We ran r2SCAN on PdCu4Ag in Cmmm and found that its states at the Fermi level per eV per atom of its element (Pd 4d) is 0.19, its states at the Fermi level per eV per atom of its element (Cu 3d) is 0.10 and its states at the Fermi level per eV per atom of its element (Ag 4d) is 0.053. We ran r2SCAN on VCoGe in Pnma and found that its states at the Fermi level per eV per atom of its element (V 3d) is 0.43, its states at the Fermi level per eV per atom of its element (Co 3d) is 0.25, its states at the Fermi level per eV per atom of its element (Ge 4s) is 0.005 and its states at the Fermi level per eV per atom of its element (Ge 4p) is 0.041. When orthorhombic Ir1 Pd1 Zr3 in Cmcm is calculated with r2SCAN, the states at the Fermi level per eV per atom of its element (Zr 4d) is 0.97, the states at the Fermi level per eV per atom of its element (Ir 5d) is 0.37 and the states at the Fermi level per eV per atom of its element (Pd 4d) is 0.43. We ran r2SCAN+rVV10 on monoclinic Be1 I5 Y4 in C2/m and found that its states at the Fermi level per eV per atom of its element (Y 4d) is 0.68 and its states at the Fermi level per eV per atom of its element (I 5p) is 0.027. We ran r2SCAN+rVV10 on tetragonal Bi8 La4 Zn3 in I$\bar{4}$2m and found that its states at the Fermi level per eV per atom of its element (La 5d) is 0.28, its states at the Fermi level per eV per atom of its element (La 4f) is 0.097, its states at the Fermi level per eV per atom of its element (Zn 3d) is 0.003, its states at the Fermi level per eV per atom of its element (Bi 6s) is 0.021 and its states at the Fermi level per eV per atom of its element (Bi 6p) is 0.19. We ran r2SCAN on monoclinic F12 Pd3 Rb2 Zn1 in C2/m and found that its states at the Fermi level per eV per atom of its element (Zn 3d) is 0.008, its states at the Fermi level per eV per atom of its element (Pd 4d) is 0.19 and its states at the Fermi level per eV per atom of its element (F 2p) is 0.032. When tetragonal Bi1 Ti8 in I4/mmm is calculated with r2SCAN, the states at the Fermi level per eV per atom of its element (Ti 3d) is 0.99, the states at the Fermi level per eV per atom of its element (Bi 6s) is 0.048 and the states at the Fermi level per eV per atom of its element (Bi 6p) is 0.26. We ran r2SCAN on orthorhombic Mg1 Ni2 P1 in Cmcm and found that its states at the Fermi level per eV per atom of its element (Ni 3d) is 0.56 and its states at the Fermi level per eV per atom of its element (P 3p) is 0.45. When orthorhombic Al1 Li1 Pd3 in Cmcm is calculated with r2SCAN, the states at the Fermi level per eV per atom of its element (Pd 4d) is 0.18 and the states at the Fermi level per eV per atom of its element (Al 3p) is 0.35. We ran r2SCAN+rVV10 on orthorhombic As2 La3 O1 in Pnma and found that its states at the Fermi level per eV per atom of its element (La 5d) is 0.85, its states at the Fermi level per eV per atom of its element (La 4f) is 0.087, its states at the Fermi level per eV per atom of its element (As 4s) is 0.004, its states at the Fermi level per eV per atom of its element (As 4p) is 0.071 and its states at the Fermi level per eV per atom of its element (O 2p) is 0.060. We ran r2SCAN on Eu in Cmme and found that its states at the Fermi level per eV per atom of its element (Eu 5d) is 0.46 and its states at the Fermi level per eV per atom of its element (Eu 4f) is 0.10. When orthorhombic Ir1 Nb14 Pd1 in Cmmm is calculated with r2SCAN, the states at the Fermi level per eV per atom of its element (Nb 4d) is 0.84, the states at the Fermi level per eV per atom of its element (Ir 5d) is 0.38 and the states at the Fermi level per eV per atom of its element (Pd 4d) is 0.41. We ran r2SCAN on orthorhombic B4 Nb1 Ti3 in Amm2 and found that its states at the Fermi level per eV per atom of its element (Ti 3d) is 0.86, its states at the Fermi level per eV per atom of its element (Nb 4d) is 0.53 and its states at the Fermi level per eV per atom of its element (B 2p) is 0.076. We ran r2SCAN on tetragonal Au3 Ga1 Mg4 in P4/mmm and found that its states at the Fermi level per eV per atom of its element (Au 5d) is 0.051, its states at the Fermi level per eV per atom of its element (Ga 4s) is 0.095 and its states at the Fermi level per eV per atom of its element (Ga 4p) is 0.42. When tetragonal Ga5 Mn2 Ta1 in I4/mmm is calculated with r2SCAN, the states at the Fermi level per eV per atom of its element (Ta 5d) is 0.69, the states at the Fermi level per eV per atom of its element (Mn 3d) is 0.61, the states at the Fermi level per eV per atom of its element (Ga 4s) is 0.057 and the states at the Fermi level per eV per atom of its element (Ga 4p) is 0.16. When monoclinic Sb1 Se6 Tl5 in C2/m is calculated with r2SCAN+rVV10, the states at the Fermi level per eV per atom of its element (Tl 6s) is 0.11, the states at the Fermi level per eV per atom of its element (Tl 6p) is 0.046, the states at the Fermi level per eV per atom of its element (Sb 5s) is 0.079, the states at the Fermi level per eV per atom of its element (Sb 5p) is 0.036 and the states at the Fermi level per eV per atom of its element (Se 4p) is 0.21. When hexagonal Cu1 Pa1 Pt1 in P6$_3$/mmc is calculated with r2SCAN, the states at the Fermi level per eV per atom of its element (Pa 6d) is 0.48, the states at the Fermi level per eV per atom of its element (Pa 5f) is 1.07, the states at the Fermi level per eV per atom of its element (Pt 5d) is 0.084 and the states at the Fermi level per eV per atom of its element (Cu 3d) is 0.034. When orthorhombic Hg3 S1 Te2 in Cmc2$_1$ is calculated with r2SCAN+rVV10, the states at the Fermi level per eV per atom of its element (Hg 5d) is 0.001, the states at the Fermi level per eV per atom of its element (Te 5s) is 0.00, the states at the Fermi level per eV per atom of its element (Te 5p) is 0.007 and the states at the Fermi level per eV per atom of its element (S 3p) is 0.005. We ran r2SCAN on orthorhombic B4 Mn5 Sc2 in Fmmm and found that its states at the Fermi level per eV per atom of its element (Sc 3d) is 0.44, its states at the Fermi level per eV per atom of its element (Mn 3d) is 0.57 and its states at the Fermi level per eV per atom of its element (B 2p) is 0.091. We ran r2SCAN on monoclinic Cm$_2$AuP$_2$O in C2/m and found that its states at the Fermi level per eV per atom of its element (Cm 6d) is 0.045, its states at the Fermi level per eV per atom of its element (Cm 5f) is 0.011, its states at the Fermi level per eV per atom of its element (Au 5d) is 0.010, its states at the Fermi level per eV per atom of its element (P 3p) is 0.021 and its states at the Fermi level per eV per atom of its element (O 2p) is 0.002. When V5Se8 in C2/m is calculated with r2SCAN, the states at the Fermi level per eV per atom of its element (V 3d) is 0.13 and the states at the Fermi level per eV per atom of its element (Se 4p) is 0.017. We ran r2SCAN on Ir6CuGa5 in Cmmm and found that its states at the Fermi level per eV per atom of its element (Ir 5d) is 0.26, its states at the Fermi level per eV per atom of its element (Cu 3d) is 0.22, its states at the Fermi level per eV per atom of its element (Ga 4s) is 0.008 and its states at the Fermi level per eV per atom of its element (Ga 4p) is 0.073. We ran r2SCAN on Pt5CdP in P4/mmm and found that its states at the Fermi level per eV per atom of its element (Pt 5d) is 0.43, its states at the Fermi level per eV per atom of its element (Cd 4d) is 0.010 and its states at the Fermi level per eV per atom of its element (P 3p) is 0.16. When trigonal Ag1 Al2 Ca1 Zn2 in P$\bar{3}$m1 is calculated with r2SCAN, the states at the Fermi level per eV per atom of its element (Ca 3d) is 0.51, the states at the Fermi level per eV per atom of its element (Ag 4d) is 0.050, the states at the Fermi level per eV per atom of its element (Zn 3d) is 0.010 and the states at the Fermi level per eV per atom of its element (Al 3p) is 0.40.